| formula | method | remark | intrinsic activation energy of the surface step, from the adsorbed reactant [eV] |
|---|---|---|---|
| bond scission of adsorbed CH2CHCHCH2O that gives CH2CHCHCHO* and H* on rhodium (111) | rev-vdW-DF2 | this method missed its lab check | 0.24 |